Calculated properties

* SrSc2TiO6 [Pmn2_1], Na atom occupying a Sr lattice site (NaSr), 1/4 substitution: PBEsol substitutional energy 4.2 eV
* AgNCO [Cmcm], Fe atom occupying an Ag lattice site (FeAg), 1/8 substitution: vdW-DF2 (remark: doubtful: the cell isn't fully relaxed) substitutional energy 0.5 eV
* Co2B [I4/mcm], Au substituting for Co, 1 in 16: PBEsol substitutional energy 2.1 eV
* BaAgSbSe3 [P2_1/m], Bi atom occupying a Sb lattice site (BiSb), 1/4 substitution: HSE06 (remark: doubtful: it includes the strain energy of another functional's geometry) substitutional energy -0.5 eV
* In3P2Sb [Cm], Pb atom occupying an In lattice site (PbIn) (site 6 of 6), 1/18 substitution: HSE06 (remark: doubtful) substitutional energy 1.6 eV
* germanium [P-3m1], substitutional Cr (CrGe), 1/36 substitution: r2SCAN+rVV10 (remark: doubtful) substitutional energy 1.8 eV
* ScAl2B3N6 [Cm], Ge substituting for Al (site 2 of 2), 1 in 6: PBEsol substitutional energy 3.9 eV
* KAcCl4 [P4/mmm], Cs atom occupying a K lattice site (CsK), 1/4 substitution: HSE06 substitutional energy 0.1 eV
* Nb2WMo4 [R3m], Sn substituting for Nb (site 1 of 2), 1 in 8: r2SCAN+SOC substitutional energy 1.0 eV
* AgAl7 [Fm-3m], Sn atom occupying an Al lattice site (SnAl) (next to 2 Ag and 10 Al), 1/28 substitution: PBEsol substitutional energy 0.5 eV
* HfTi4Al2C3 [R3m], Zr substituting for Hf, 1 in 4: r²SCAN substitutional energy 0.1 eV
* cubic niobium carbide, S atom occupying a C lattice site (SC), 1/27 substitution: r²SCAN (remark: doubtful) substitutional energy 0.5 eV
* Ga2AlN2P [P6_3mc], C atom occupying a P lattice site (CP), 1/6 substitution: r2SCAN+SOC (remark: doubtful: it includes the strain energy of another functional's geometry) substitutional energy 0.2 eV
* HfCr6P4 [P-6m2], Sb atom occupying a P lattice site (SbP) (6-fold site), 1/12 substitution: r²SCAN (remark: doubtful: the cells may be in different spin or electronic states, so their differences needn't come from the stated change) substitutional energy -1.1 eV
* In6GaN7 [R-3], Hg atom occupying an In lattice site (HgIn), 1/12 substitution: WC (remark: doubtful: it includes the strain energy of another functional's geometry) substitutional energy 2.2 eV
* NbAu2 [I4/mmm], Hf atom occupying a Nb lattice site (HfNb), 1/9 substitution: r2SCAN+D3(BJ)-ATM substitutional energy -1.0 eV
* Y5Si3 [P6_3/mcm], Ta atom occupying an Y lattice site (TaY) (15-fold site), 1/20 substitution: mBEEF (remark: doubtful: it includes the strain energy of another functional's geometry) substitutional energy 2.5 eV
* ZrPtGa [P-62c], Y substituting for Zr, 1 in 12: r2SCAN+SOC (remark: doubtful: it includes the strain energy of another functional's geometry) substitutional energy -0.1 eV
* Zr5Te6 [P-3m1], Lu atom occupying a Zr lattice site (LuZr) (site 1 of 4), 1/15 substitution: vdW-DF-cx (remark: doubtful: it includes the strain energy of another functional's geometry) substitutional energy -0.2 eV
* Mg4Au3Cu [R-3m], Pt atom occupying an Au lattice site (PtAu) (14-fold site), 1/12 substitution: PET-OMat-S (machine-learned potential) substitutional energy -0.5 eV
* SnTi3O7 [P21/m], Bi substituting for Sn, 1 in 4: r2SCAN+rVV10 (remark: doubtful: it includes the strain energy of another functional's geometry) substitutional energy 0.8 eV
* La6Al7 [R-3m], Gd atom occupying a La lattice site (GdLa) (16-fold site), 1/12 substitution: PET-OMat-S (machine-learned potential) substitutional energy 0.1 eV
* Co2CuSi2 [P4/mbm], Fe atom occupying a Co lattice site (FeCo), 1/12 substitution: HSE06 substitutional energy 1.1 eV
* Ga8P2As3Sb3 [Pm], Sn atom occupying a Ga lattice site (SnGa) (site 1 of 8), 1/16 substitution: PET-OMAD-S (machine-learned potential) substitutional energy 0.6 eV